DFT results

When O at the asymmetric 35.4° grain boundary (1 -4 1)/(-11 -4 5) (Σ27) in bcc Mo (lowest arrangement found, 6.33 solute atoms per nm²) is calculated with r2SCAN meta-GGA (remark: not checked against measurements; the solute changed the boundary's structure), the E_seg relative to the most stable site in bulk Mo, averaged per solute atom (negative if bound) is -2.86 eV. We ran ωB97X-D3(BJ) on gaseous ZrOCl2⁻ (doublet, anion of: dichlorooxozirconium) and found that its Zr-O internuclear distance is 1.764 Å, its Zr–Cl distance (center to ligand) is 2.469 Å, its angle subtended at Zr by two Cl atoms is 128 degrees and its Cl–Zr–O valence angle is 116 degrees. We ran LAK on r2SCAN geometries on Si3Ge (P-4m2) with B on 12.5% of the Ge sites (1.5×10²¹ cm⁻³) (ordered alloy, periodic array of neutral dopants, at the undoped r2SCAN lattice, no spin-orbit coupling) (remark: not checked against measurements) and found that its EV(doped) − EV(undoped) with the host cores aligned is 0.125 eV, its remaining spectral weight at the top of the valence band is 98 %, its B character at the top of the valence band is 3.8 %, its conduction-band shift ΔEc relative to the undoped crystal, aligned at the host cores is 0.131 eV, its unfolded spectral weight of the conduction band minimum is 83 % and its B character of the CBM is 0.9 %. When the reaction Mo(CO)6 → Mo(CO)5* + CO* at a full inhibitor layer of 3-hexyne (bound by hexyne → C6H9* + ½ H2; 3.4 per nm²) on clean W(110) surface (1.48 nm² cell) is calculated with r2SCAN+rVV10 (remark: not checked against measurements; a structure isn't fully relaxed; from a constrained structure, not a true saddle), the ETS − E(separated reactants) is 1.54 eV, the activation energy from the adsorbed state is 2.02 eV and the ΔETS = ETS(with inhibitor) − ETS(without inhibitor), best site on each surface is 7.14 eV.